Computed values

- bare Si(001) slab with the (2×1) reconstruction, band of the rock of NH2 bonded to Si (one mode per cell) at the reacting site after the step NH3(g) → NH2* + H* (at the two atoms of one dimer (bare Si and bare Si)), cell area 2.4 nm²: r2SCAN+rVV10 (remark: not checked against measurements; the product may have lower forms) infrared intensity per cell for polarization perpendicular to the surface 0.0 km/mol
- α-cristobalite SiO2(101) with 4.9 single silanols per nm², band of the O-H stretch of weakly hydrogen-bonded OH bonded to Si (one mode per cell) at the reacting site after the step O-H* + SiH2I2 → O-SiH2I* + HI, 1.6 nm² cell: GGA-PBEsol (remark: not checked against measurements; the product may have lower forms; rough, from few k-points) in-plane infrared intensity I_x + I_y per cell 670 km/mol
- hydroxylated alpha-Al2O3 (0001) carrying 15.3 × 10¹⁴ bridging OH/cm², band of the Al-O stretch of OH bonded to two Al (one mode per cell) at the reacting site after the step O-H* + O-SiMe2(NMe2)* → (O)2SiMe2* + HNMe2 (earlier: SiMe2(NMe2)2 binds at O-H and loses NMe2 as HNMe2), cell area 1.4 nm²: GGA-PBEsol (remark: not checked against measurements; the product may have lower forms; less sure, as it couples to atoms that were held; rough, from few k-points) in-plane infrared intensity I_x + I_y per cell 96 km/mol
- bare a-InGaZnO4 (amorphous InGaZnO4) surface, band of the rock of CH3 bonded to two Zn (mixed with the motion of the slab's own bonds; the lower in wavenumber of 2 such; one mode per cell) at the reacting site after the step AlMe2* → AlMe* + Me* (earlier: AlMe3 monomer dissociates at its bond to Me), cell area 1.2 nm²: r2SCAN+rVV10 (remark: not checked against measurements; one small patch, and a learned potential made the glass; the product may have lower forms) infrared intensity per cell for polarization perpendicular to the surface 4.5 km/mol